We ran r2SCAN on a learned potential's geometries on an extra Br atom in amorphous TaN (mean over cells) (remark: a learned potential made the glass; too high, as those sites weren't relaxed in DFT) and found that its median energy of metastable sites above the most stable site is 4.79 eV.

We ran PBEsol ΔSCF on r2SCAN+rVV10 geometries on a Ta atom (bonded to 5 Cl, and to N of the surface) of intact adsorbed TaCl5 on dimerized Si(100) (2×1) fully covered by NH₂/H pairs, one per dimer, with the NH₂ groups in line along one side of the row (coverage 0.85 × 10¹⁴ cm⁻²) (remark: not checked against measurements; less sure, as electrons probably drifted into a level that the hole pulls down; less sure for a transition metal in a compound) and found that its Ta 4f7/2 chemical shift referenced to the tantalum atom bonded to 5 Cl in the free TaCl₅ molecule is -3.31 eV.

We ran DFT (r2SCAN) on Ge solute in RhSi (space group Pnma, orthorhombic) (chemical-potential range limited by precipitation of the pure elements or by vacancies forming spontaneously, without other compounds as competing phases) (remark: this method missed its lab check) and found that its equilibrium activation energy Q for diffusion via Si vacancies in the Rh-rich limit, measured from its lowest-energy site is 2.36 eV and its activation energy for Si-vacancy-mediated diffusion at equilibrium under Si-rich conditions, referenced to the most stable site is 4.05 eV.

We ran r2SCAN ΔSCF on HSE06 geometries on an O atom (bonded to 1 Al at 1.96 Å and 2 Zr at 1.99 to 2.13 Å; 2.3 Å from the defect's centre; 0.9 Å into the amorphous ZrO2 from the interface) at an O vacancy (charge 0; 1.1 Å into the amorphous Al2O3 from the interface) in a stack of amorphous ZrO2 on amorphous Al2O3 (remark: atoms' shifts narrowly missed their lab check; one small model of the interface) and found that its O 1s core-electron binding energy shift (ΔCEBE), zeroed at the interior average of the amorphous ZrO₂ film without the defect is -0.20 eV.

We ran DD-r2SCAN on a boron–calcium defect pair (B_Ga–Ca_Ga) in wurtzite GaN (space group P6₃mc, hexagonal) (total magnetic moment 2 μB for q = +1 and 1 μB for q = 0) (remark: the same atoms are lower as another defect; from an extrapolated curve; such barriers missed their lab check, and real ones can be far lower) and found that its classical electron trapping barrier from configuration-coordinate potential energy curves, defect charge +1 before capture is 2.39 eV, its classical barrier for hole capture at charge state 0 (configuration-coordinate diagram) is 0.02 eV and its Marcus barrier for valence-band hole capture by the 0 charge state is 0.03 eV.

When one triplet O2 molecule in amorphous hydrogenated silicon-rich nitride (SiN:H) with 13 atomic percent hydrogen (simulation cell Si₅₂N₅₆H₁₆) (site of lowest insertion energy in one supercell, nearest atom of the unperturbed glass 2.36 Å from its center, tightest contact O–H 2.46 Å) is calculated with PBE0-D3(BJ) on r2SCAN+rVV10 geometries (remark: not checked against measurements; the glass is a bond-switching model; the search can miss sites where the gas takes an electron or reacts), the binding energy of the dissolved species in the host (free gas as zero, negative if bound) is -0.14 eV.

When the reaction Al* + F* + Zn(C2H5)2(g) → Al(C2H5)* + ZnF(C2H5)(g) at a top Al atom (originally bonded to 5 F) on α-AlF₃(112̄0) (1.39 nm² surface cell) is calculated with r2SCAN+rVV10 (remark: not checked against measurements), the ligand uptake energy (negative = exothermic) is 0.57 eV.

When the reaction MoF6* + H* → MoF5* + HF* on Mo/Si-terminated tetragonal MoSi2(110) is calculated with RPBE//rev-vdW-DF2 (remark: this method puts whole depositions too far uphill), the reaction energy for separately adsorbed reactants and products is -0.52 eV.

When an O atom (bonded to 4 Zn; 3.84 Å from the defect) at an O vacancy with one H 2.4 Å away (charge -1; as H on metal; the missing O was bonded to 1 In and 3 Zn; the metals nearest to the vacant site are In at 1.7 Å, Zn at 1.8 Å, Zn at 2.0 Å, Zn at 2.3 Å and In at 3.3 Å) in amorphous In-Zn oxide (In:Zn = 1:3) is calculated with DFT (r2SCAN) (remark: not checked against measurements; a learned potential made the glass; it may ionize in a larger cell; metals trap two of the electrons, and in HSE06 such forms are almost never as stable as charge +1; without the cell's charged background, about 0.2 eV higher per unit of positive charge; with the core hole its sign may differ), the initial-state contribution to the O 1s binding energy shift from the average over O atoms in the defect-free film is -0.70 eV and the O 1s binding energy shift in the initial-state approximation, relative to the same atom without the defect is -0.10 eV.

We ran ωB97M-V/SMD//B3LYP-D4 with no outer waters on the aqueous conversion of [Ni(CH2N5)2(OH)(H2O)3]⁻ (octahedral, triplet, ligand bound by 2 ring N) to [Ni(CH2N5)2(OH)(H2O)]⁻ (square planar, singlet, ligand bound by 2 ring N) (balanced by liquid water; ligand, in any protonation state: 5-aminotetrazolate) (remark: not checked against measurements; a species may have a lower form) and found that its standard Gibbs free energy change at 25 °C is 34.5 kJ/mol.

We ran RPBE on r2SCAN geometries on a sodium substitutional on iridium in IrSi (space group Pnma, orthorhombic) (remark: not checked against measurements) and found that its solution energy of Na relative to bulk Na and bulk Ir is 2.38 eV.

We ran hybrid DFT (HSE06) on a Si dangling bond (backed by three Si, a model of the Pb1 centre) with added Br near the interface of Si4O5N2 on Si(001) (1.1 Å into the Si from interface 2) (remark: one site in one model) and found that its total spin moment in charge state 0 is 0.00 μ_B, its shortest bond length of the Br atom, to Si, charge state 0 is 2.223 angstrom and its IAO-based partial atomic charge on Br at total charge 0 is -0.13 e.

We ran hybrid DFT (HSE06) on cation-codoped polar orthorhombic ZrO₂ containing Ge (6.25% of cation sites) and Ce (6.25% of cation sites) (fully relaxed, single Zr₂₈Ge₂Ce₂O₆₄ SQS) (remark: not checked against measurements; the polar phase is strongly distorted) and found that its orientationally averaged ε∞ is 4.69.

We ran optB86b-vdW on a PtSSe/SnS₂ van der Waals bilayer in AbC BcA stacking, upper PtSSe layer with Se facing SnS₂, S facing vacuum and Pt in between (stacking written from the bottom layer up, anion sites capitalized, lattice mismatch fully accommodated by strain) (remark: not checked against measurements; sensitive to the choice of valence shells) and found that its total energy relative to the AbC AbC-stacked bilayer is -3.88 meV per unit cell and its vertical distance between the nearest atomic planes of adjacent layers is 2.962 angstrom.

We ran harmonic transition-state theory on optB88-vdW//rev-vdW-DF2 on the reaction Si3H8* → SiH3SiH2* + SiH3* on Si-terminated tetragonal WSi2(112) precovered with 6.4 Br per nm² (1.24 nm² cell) (remark: the same calculation in rev-vdW-DF2 missed its lab check on clean surfaces' barriers; the surface itself rearranges; the layer has a lower arrangement that the search missed; the layer rearranges into a higher form than its reference, and a lower one may exist; DFT didn't follow the whole path) and found that its log10(k1/s⁻¹), forward step, T = 200 °C is -8.3, its log10(k1/s⁻¹), forward step, T = 300 °C is -5.0 and its log10(k1/s⁻¹), forward step, T = 400 °C is -2.7.

When an ordered monolayer of the phosphonic acid C12H11O3P (R-PO(OH)2 → RPO3H* + ½ H2, R = biphenyl-4-yl) on (110) face of bare tantalum (packing density 5.21 molecules/nm², 2 per supercell) is calculated with r2SCAN+rVV10 on rev-vdW-DF2 geometries (remark: not checked against measurements), the work function of the unfunctionalized surface is 5.02 eV.

We ran r2SCAN+rVV10 on an adsorbed Mn monomer on compressively strained W(110) (1.5%, biaxial) and found that its distance to the closest W atom at the energetically most favorable site is 2.60 angstrom, its height above the topmost atom of the clean surface at the most stable adsorption site is 2.06 angstrom, its Bader charge in the ground-state adsorption site is 0.32 e and its magnitude of the Hirshfeld atomic spin population N↑ − N↓ of the adatom at the minimum-energy site is 4.26 μ_B.

We ran r2SCAN+rVV10 on a free-standing (110) film of 6 cation layers cut from tetragonal (P42/nmc) ZrO2 (indexed on a 3.6 × 3.6 × 5.2 Å cell, with 1 H2O taken up on each face per 26 Å² cell) (remark: this method missed its lab check; the bare film is only metastable; it may have no barrier to the lower form; only metastable) and found that its average adsorption energy E_ads per H₂O molecule, referenced to the clean slab (negative if favourable) is -1.982 eV.

We ran ωB97M-V//ωB97X-D3(BJ) on the reactant complex of the gas-phase abstraction MoO2(acac)2 + CH3 → MoO2(CH3C(O)CHC(CH2)O)(acac) + CH4 (doublet; acac: acetylacetonate) (remark: not checked against measurements) and found that its 298 K enthalpy referenced to the isolated reactants is -7.2 kJ/mol.

When Pt diffusion in bulk Cu is calculated with RPBE (remark: the same calculation in r2SCAN missed its lab check), the energy of substitutional Pt above the most favourable Pt configuration there is 0.00 eV and the ΔE(Pt_Cu–V_Cu) vs. the lowest-energy Pt configuration there is 0.96 eV.

We ran r2SCAN+rVV10 on a surface Zn atom (bonded to 3 F and O, and to Cl of the adsorbate; 1.4 Å below the adsorbate-free surface's top heavy atom) beside reacted AlCl3 (split into AlCl2 (on F and O) and Cl (on Zn)) on fluorinated wurtzite ZnO(101̄0) with 11.9 F per nm² (coverage 0.75 × 10¹⁴ cm⁻²) (remark: the surface is metastable, as it has a lower form; other products may be lower) and found that its distance from Zn to its nearest bonded F neighbour is 1.93 angstrom, its longest Zn–F bond is 2.09 angstrom, its bond length d(Zn-O) is 2.03 angstrom and its surface–adsorbate Zn–Cl bond length is 2.29 angstrom.

When a chromium substitutional on germanium in argutite (GeO₂) (total magnetic moment 1 μB for q = +1 and 2 μB for q = 0) is calculated with DFT (r2SCAN) (remark: one charge would lose its carrier to a band; such barriers missed their lab check, and real ones can be far lower), the classical electron trapping barrier from configuration-coordinate potential energy curves, defect charge +1 before capture is 1.10 eV.

We ran PBEsol on rescaled r2SCAN geometries on the H-O pair (interstitial H and interstitial O) in Mo (space group Im-3m) (108-site supercell, 3.17 Å apart, sharing 1 host neighbour, H beside 4 Mo, O beside 5 Mo) (remark: not checked against measurements) and found that its Eb (positive if bound) is 0.089 eV.

When O vacancy in the vicinity of the a-SiO₂/a-HfO₂ interface (model no. 2) (1.0 Å into the amorphous HfO2 from interface 1, total charge +2, reaction: H in the O vacancy + H on a nearby anion → the vacancy + H2) is calculated with HISS + transition-state theory with a kT/h prefactor (remark: one path at one site in one model; the reactants have a lower arrangement; not checked against measurements), the base-10 logarithm of the zero-point-corrected forward rate in s⁻¹ at 125 °C is 2.8 and the base-10 logarithm of the zero-point-corrected forward rate in s⁻¹ at 400 °C is 7.2.